Calculated properties

- tetragonal CuAuGaBO4 (No. 82): r²SCAN formation energy -1.30 eV per atom